Computed values

[r²SCAN on r²SCAN+rVV10 geometries] low-cristobalite SiO2 (101) facet terminated by single silanols at 4.9/nm², C atom (in a molecule with no bond to the surface; bonded to 3 H and C; one of 4 alike) of intact adsorbed SiH2(NEt2)2, at a coverage of 0.61/nm²: Q_Bader of C (ground state) = -0.04 e, C Bader charge (core-hole state, incl. hole charge) = -1.09 e, increase in the adsorbate's Bader electron population with the core hole (an overestimate of the charge transfer) = 0.05, CLS_max − CLS_min for C 1s over like atoms (initial state) = 0.42 eV
[r²SCAN on r²SCAN+rVV10 geometries] hydroxylated monoclinic HfO2(-111), with 2.3 terminal OH and 2.3 bridging OH per nm², C atom (in C6H15HfN2; bonded to 3 H and N; one of 2 alike) of the adsorbed product of the step O-Hf(NEtMe)3* → O-Hf(NEtMe)(NMeCHMe)* + HNEtMe (earlier: Hf(NEtMe)4 binds at O-H and loses NEtMe as HNEtMe), coverage 0.76 per nm² (remark: the product may have lower forms): Q_Bader of C (ground state) = 0.34 e, C Bader charge (core-hole state, incl. hole charge) = -0.78 e, increase in the adsorbate's Bader electron population with the core hole (an overestimate of the charge transfer) = 0.16, CLS_max − CLS_min for C 1s over like atoms (initial state) = 0.08 eV
[r²SCAN on r²SCAN+rVV10 geometries] bare RuAl (110) substrate, C atom (bonded to 3 H and Si; one of 3 alike) of intact adsorbed SiMe3(NMe2), at a coverage of 1.00/nm²: Q_Bader of C (ground state) = -0.73 e, CLS_max − CLS_min for C 1s over like atoms (initial state) = 0.31 eV
[r²SCAN on r²SCAN+rVV10 geometries] bare Ru(0001), C atom (bonded to 3 H and N; one of 8 alike) of intact adsorbed Zr(NMe2)4, coverage 0.99 per nm²: Q_Bader of C (ground state) = 0.29 e, C Bader charge (core-hole state, incl. hole charge) = -0.80 e, increase in the adsorbate's Bader electron population with the core hole (an overestimate of the charge transfer) = 0.60, CLS_max − CLS_min for C 1s over like atoms (initial state) = 0.53 eV
[r²SCAN on r²SCAN+rVV10 geometries] (111) face of TiN with a full O adlayer, one-third H-capped, occupying the positions of the missing next N layer, C atom (in C5H9N2, which has no bond to the surface; bonded to 3 H and N; one of 2 alike) of reacted 1,3-dimethylimidazol-2-ylidene (turned into C5H9N2 (with H from the slab, with no bond to the surface)), at a coverage of 1.08/nm² (remark: an idealized termination; other products may be lower; the hole is probably overscreened in this small cell; a charge-transfer final state, so the main line may lie higher): C Bader charge (core-hole state, incl. hole charge) = -0.80 e, increase in the adsorbate's Bader electron population with the core hole (an overestimate of the charge transfer) = 0.76
[r²SCAN on r²SCAN+rVV10 geometries] (111) surface of iridium with 25% of its fcc hollows occupied by oxygen in a 2×2 superstructure, C atom (bonded to 2 C and 2 Co) of intact adsorbed dicobalt hexacarbonyl tert-butylacetylene, at a coverage of 0.98/nm² (remark: at best metastable, as a reacted form is lower): Q_Bader of C (ground state) = -0.32 e, C Bader charge (core-hole state, incl. hole charge) = -1.18 e, increase in the adsorbate's Bader electron population with the core hole (an overestimate of the charge transfer) = 0.81
[r²SCAN on r²SCAN+rVV10 geometries] clean Rh(111), C atom (bonded to 3 H and Si; one of 3 alike) of intact adsorbed SiMe3(OMe), at a coverage of 1.01/nm²: Q_Bader of C (ground state) = -0.78 e, C Bader charge (core-hole state, incl. hole charge) = -1.45 e, increase in the adsorbate's Bader electron population with the core hole (an overestimate of the charge transfer) = 0.34, CLS_max − CLS_min for C 1s over like atoms (initial state) = 0.16 eV
[r²SCAN on r²SCAN+rVV10 geometries] clean Mo(110), C atom (bonded to 2 H and 2 C; one of 2 alike) of intact adsorbed BuSH, at a coverage of 0.89/nm² (remark: at best metastable, as a reacted form is lower): Q_Bader of C (ground state) = 0.07 e, CLS_max − CLS_min for C 1s over like atoms (initial state) = 0.33 eV
[r²SCAN on r²SCAN+rVV10 geometries] clean (0001) face of Al2O3 in the alpha phase, C atom (bonded to N and 3 C; C-N 1.46 Å, C-C 1.54 to 1.55 Å) of intact adsorbed W(NtBu)2(NMe2)2, at a coverage of 0.73/nm²: Q_Bader of C (ground state) = 0.41 e, C Bader charge (core-hole state, incl. hole charge) = -0.66 e, increase in the adsorbate's Bader electron population with the core hole (an overestimate of the charge transfer) = 0.20
[r²SCAN on r²SCAN+rVV10 geometries] Cl-covered Si(100)-p(2×1) with all dimers doubly occupied (one Cl per dimer Si), C atom (in CH3; bonded to 3 H, and to Si of the surface) of reacted GaMe3 (split into C2H6ClGa (with Cl from the slab, with no bond to the surface) and CH3 (on Si)), at a coverage of 0.85/nm² (remark: other products may be lower): Q_Bader of C (ground state) = -0.79 e, C Bader charge (core-hole state, incl. hole charge) = -1.48 e, increase in the adsorbate's Bader electron population with the core hole (an overestimate of the charge transfer) = 0.31
[r²SCAN on r²SCAN+rVV10 geometries] clean Cu(111), C atom (in CO; bonded to O, and to 3 Cu of the surface) of reacted W(CO)6 (split into C5O5W (on Cu) and CO (on Cu)), at a coverage of 1.14/nm² (remark: other products may be lower): Q_Bader of C (ground state) = 0.73 e, C Bader charge (core-hole state, incl. hole charge) = 0.02 e, increase in the adsorbate's Bader electron population with the core hole (an overestimate of the charge transfer) = 1.17
[r²SCAN on r²SCAN+rVV10 geometries] hydroxylated monoclinic ZrO2(-111), with 4.5 bridging OH per nm², C atom (bonded to O and Mo; one of 6 alike) of intact adsorbed Mo(CO)6, coverage 0.75 per nm² (remark: less sure, as electrons probably drifted into a level that the hole pulls down): C Bader charge (core-hole state, incl. hole charge) = 0.38 e, increase in the adsorbate's Bader electron population with the core hole (an overestimate of the charge transfer) = 0.09
[r²SCAN on r²SCAN+rVV10 geometries] pristine C54 TiSi2(001), C atom (bonded to 3 H and Si; one of 3 alike) of intact adsorbed SiMe3(NMe2), at a coverage of 0.64/nm² (remark: the thin slab distorts; the surface is metastable, as it has a lower form; a bond of the surface opens): Q_Bader of C (ground state) = -0.76 e, CLS_max − CLS_min for C 1s over like atoms (initial state) = 0.24 eV
[r²SCAN on r²SCAN+rVV10 geometries] bare amorphous InGaZnO4, C atom (bonded to H and 2 C; one of 3 alike) of intact adsorbed pyridine, coverage 0.86 per nm² (remark: one small patch, and a learned potential made the glass): Q_Bader of C (ground state) = -0.09 e, C Bader charge (core-hole state, incl. hole charge) = -1.24 e, increase in the adsorbate's Bader electron population with the core hole (an overestimate of the charge transfer) = 0.13, CLS_max − CLS_min for C 1s over like atoms (initial state) = 0.39 eV
[r²SCAN on r²SCAN+rVV10 geometries] gaseous benzotriazole, C atom (bonded to H and 2 C; C-C 1.38 to 1.41 Å; the higher in binding energy of 2 such), in the isolated-molecule limit: Q_Bader of C (ground state) = 0.13 e, C Bader charge (core-hole state, incl. hole charge) = -1.20 e
[r2SCAN meta-GGA] 4H-silicon carbide, B incorporated on the C sublattice (BC), 4H polytype, charge -1, on the C site with 4 Si at 1.89 Å, atom: C with 4 Si at 1.86 to 1.90 Å, 3.1 Å from the defect: QTAIM atomic charge of C in the ground state = -2.74 e, Δq_Bader(C) relative to the pristine bulk = -0.01 e